Calculated properties

Na$_3$Cu$_4$S$_4$ in P2/m (wavelength: 633, thickness: 10) was studied in GGA-PBEsol, where its minimum ħω_p over polarizations equals 0.32 eV, its width of the transparency window above the lowest plasmon equals 0.00 eV, its reflectivity at 633 nm equals 18 %, its plasmonic figure of merit −ε′/ε″ at 633 nm equals 0.00, its CIE L* equals 52 and its redness (a*) equals -2.

NbSe$_3$ in P2$_1$/m (wavelength: 633, thickness: 10) was studied in r²SCAN, where its minimum ħω_p over polarizations equals 1.60 eV, its ratio of the second-largest to the largest principal plasma energy equals 0.43, its reflectivity at 633 nm equals 41 %, its plasmonic figure of merit −ε′/ε″ at 633 nm equals 0.00, its CIE L* equals 66 and its redness (a*) equals 9.

Ta6AuGa in Pm-3 (wavelength: 633, thickness: 10) was studied in GGA-PBEsol, where its minimum ħω_p over polarizations equals 3.81 eV and its spectral width of the hyperbolic region equals 0.00 eV.

Within GGA-PBEsol, MgCuGa in P6$_3$/mmc (wavelength: 250, thickness: 10) is found to have a minimum ħω_p over polarizations of 7.34 eV, a ratio of the second-largest to the largest principal plasma energy of 0.87, a reflectivity at 250 nm of 66 %, a plasmonic figure of merit −ε′/ε″ at 250 nm of 1.41, a CIE L* of 86 and a redness (a*) of -3.

NaPtB in P$\bar{6}$m2 (wavelength: 633, thickness: 10) was studied in GGA-PBEsol, where its minimum ħω_p over polarizations equals 3.34 eV, its ratio of the second-largest to the largest principal plasma energy equals 1, its width of the transparency window above the lowest plasmon equals 0.00 eV, its reflectivity at 633 nm equals 56 %, its plasmonic figure of merit −ε′/ε″ at 633 nm equals 1.74 and its CIE L* equals 62.

Within GGA-PBEsol, ordered Ba$_{1.5}$Sr$_{0.5}$Pd in P$\bar{3}$m1 (wavelength: 633, thickness: 200) is found to have a minimum ħω_p over polarizations of 1.77 eV, a ratio of the second-largest to the largest principal plasma energy of 1, a reflectivity at 633 nm of 48 %, a plasmonic figure of merit −ε′/ε″ at 633 nm of 0.22, a CIE L* of 74 and a redness (a*) of -2.

LaCuSb$_2$ in P4/nmm (wavelength: 633, thickness: 10) was studied in r2SCAN+rVV10, where its minimum ħω_p over polarizations equals 1.39 eV, its reflectivity at 633 nm equals 45 %, its plasmonic figure of merit −ε′/ε″ at 633 nm equals 0.00, its CIE L* equals 74, its redness (a*) equals -1 and its b* value equals -1.

Within r²SCAN, Mg3Pd3InSb2 in P3m1 is found to have a minimum ħω_p over polarizations of 2.94 eV, an α$_{sol}$ (flat surface) of 32 %, a plasmonic figure of merit −ε′/ε″ at 633 nm of 2.00, a reflectivity at 633 nm of 77 %, a visible light transmittance of a film 10 nm thick of 65 % and a reflectivity difference ΔR between polarisations at λ = 633 nm of 3 points.

Li$_2$Pt$_2$B in P4/mbm (wavelength: 633, thickness: 10) was studied in GGA-PBEsol, where its minimum ħω_p over polarizations equals 4.21 eV, its ratio of the second-largest to the largest principal plasma energy equals 0.90, its width of the transparency window above the lowest plasmon equals 0.20 eV, its reflectivity at 633 nm equals 28 %, its plasmonic figure of merit −ε′/ε″ at 633 nm equals 0.00 and its CIE L* equals 63.

γ-Cu$_3$Sn was studied in r²SCAN, where its minimum ħω_p over polarizations equals 7.85 eV, its α$_{sol}$ (flat surface) equals 31 %, its plasmonic figure of merit −ε′/ε″ at 633 nm equals 0.00, its reflectivity at 633 nm equals 58 % and its daylight transmission through a film of thickness 10 nm equals 17 %.

Li4Mg2Pd3Si3 in P3m1 was studied in r²SCAN, where its minimum ħω_p over polarizations equals 5.69 eV, its α$_{sol}$ (flat surface) equals 27 %, its plasmonic figure of merit −ε′/ε″ at 633 nm equals 3.91, its reflectivity at 633 nm equals 85 % and its visible light transmittance of a film 10 nm thick equals 83 %.

Nb$_2$NS$_2$ in P$\bar{3}$m1 (wavelength: 633, thickness: 10) was studied in r²SCAN, where its minimum ħω_p over polarizations equals 1.08 eV, its reflectivity at 633 nm equals 44 %, its plasmonic figure of merit −ε′/ε″ at 633 nm equals 0.00, its CIE L* equals 70, its redness (a*) equals 4 and its b* value equals -2.

Within GGA-PBEsol, PdTe$_5$ in P$\bar{3}$m1 (wavelength: 532, thickness: 10) is found to have a minimum ħω_p over polarizations of 5.02 eV, a reflectivity at 532 nm of 83 %, a plasmonic figure of merit −ε′/ε″ at 532 nm of 1.97, a CIE L* of 93, a redness (a*) of 0.00 and a b* value of 1.

Within r²SCAN, TlWO3 in Pm-3m is found to have a minimum ħω_p over polarizations of 5.11 eV, an α$_{sol}$ (flat surface) of 47 % and a visible light transmittance of a film 200 nm thick of 19 %.

BaBiI in P4/nmm was studied in r²SCAN, where its minimum ħω_p over polarizations equals 0.16 eV, its α$_{sol}$ (flat surface) equals 44 %, its plasmonic figure of merit −ε′/ε″ at 633 nm equals 0.09, its reflectivity at 633 nm equals 65 % and its visible light transmittance of a film 10 nm thick equals 85 %.

Within GGA-PBEsol, MgHgCd in P4mm (wavelength: 300, thickness: 10) is found to have a minimum ħω_p over polarizations of 8.37 eV, a ratio of the second-largest to the largest principal plasma energy of 0.98, a reflectivity at 300 nm of 87 %, a plasmonic figure of merit −ε′/ε″ at 300 nm of 4.54, a CIE L* of 95 and a redness (a*) of -1.

Within r2SCAN+rVV10, Lu$_2$NCl$_2$ in P$\bar{3}$m1 is found to have a minimum ħω_p over polarizations of 0.57 eV, an α$_{sol}$ (flat surface) of 61 %, a plasmonic figure of merit −ε′/ε″ at 633 nm of 0.00 and a reflectivity at 633 nm of 28 %.

NbMo5 in Cmmm (wavelength: 633, thickness: 10) was studied in r²SCAN, where its minimum ħω_p over polarizations equals 6.91 eV, its ratio of the second-largest to the largest principal plasma energy equals 1, its reflectivity at 633 nm equals 62 %, its plasmonic figure of merit −ε′/ε″ at 633 nm equals 0.08, its CIE L* equals 83 and its redness (a*) equals 0.00.

Within GGA-PBE, MoSi2-type TaNi$_2$ (wavelength: 633, thickness: 10) is found to have a minimum ħω_p over polarizations of 3.80 eV, an energy of the lowest plasmon mode of 16.92 eV, a width of the transparency window above the lowest plasmon of 0.00 eV, a reflectivity at 633 nm of 53 %, a plasmonic figure of merit −ε′/ε″ at 633 nm of 0.00 and a CIE L* of 80.

Within GGA-PBEsol, Na$_2$TiNiH$_6$ in P4/mmm (wavelength: 1064, thickness: 10) is found to have a minimum ħω_p over polarizations of 2.54 eV, a reflectivity at 1064 nm of 66 %, a plasmonic figure of merit −ε′/ε″ at 1064 nm of 0.92, a CIE L* of 70, a redness (a*) of 1 and a b* value of 23.

Within r2SCAN+rVV10, Ta3O7 in I-4m2 is found to have a minimum ħω_p over polarizations of 0.27 eV, an α$_{sol}$ (flat surface) of 67 %, a plasmonic figure of merit −ε′/ε″ at 633 nm of 0.00 and a reflectivity at 633 nm of 32 %.

BaTl$_3$Ge in I4mm (wavelength: 532, thickness: 10) was studied in GGA-PBEsol, where its minimum ħω_p over polarizations equals 2.26 eV, its reflectivity at 532 nm equals 67 %, its plasmonic figure of merit −ε′/ε″ at 532 nm equals 0.62, its CIE L* equals 84, its redness (a*) equals -3 and its b* value equals 4.

KTl$_2$ in Fd$\bar{3}$m was studied in r²SCAN, where its minimum ħω_p over polarizations equals 5.63 eV, its α$_{sol}$ (flat surface) equals 15 %, its plasmonic figure of merit −ε′/ε″ at 800 nm equals 2.57, its reflectivity at 800 nm equals 87 %, its visible light transmittance of a film 10 nm thick equals 55 % and its reflectivity difference ΔR between polarisations at λ = 800 nm equals 0 points.

BaPd$_2$Sn$_2$ in P4/nmm (wavelength: 532, thickness: 10) was studied in GGA-PBEsol, where its minimum ħω_p over polarizations equals 3.08 eV, its reflectivity at 532 nm equals 58 %, its plasmonic figure of merit −ε′/ε″ at 532 nm equals 0.86, its CIE L* equals 82, its redness (a*) equals -1 and its b* value equals 24.